{"formula": "BaCaNb2B8", "sg": "Immm", "xc": "HSE", "E_f [eV per atom]": -0.40}
{"formula": "Hf3ZrO8", "sg": "Pm", "xc": "r²SCAN+D3(BJ)", "me* [m_0]": 0.99}
{"formula": "TiRuPtAl", "sg": "F-43m", "xc": "RPA@r²SCAN", "E_f [eV per atom]": -0.86}
{"formula": "Cu2CdTiS4", "sg": "I-42m", "xc": "GGA-PBEsol", "E_f [eV per atom]": -0.73}
{"formula": "SrIrCuZn", "sg": "R3m", "case": "-1.5% uniaxial strain along [1-100], other dimensions held", "xc": "r²SCAN", "lowest q = 0 optical phonon frequency ν_opt (minus sign if imaginary) [cm-1]": 64.21}
{"formula": "CdAlPSe", "sg": "R3m", "xc": "GGA-PBEsol", "bulk modulus B0 [GPa]": 68}
{"formula": "La2PtCuN", "sg": "P4/mmm", "xc": "MS-B86bl", "V/N [Å3/atom]": 20.0}
{"formula": "Nb6TeSe", "sg": "Pm-3", "xc": "vdW-DF3-opt1", "density of states within about 0.4 eV of the Fermi energy [states/eV per atom]": 0.573, "Γ-point frequency of the computational cell's topmost phonon branch [cm-1]": 271.0, "enthalpy of mixing ΔH_mix from the Pm-3n end members Nb3Te and Nb3Se [meV per atom]": 17.95}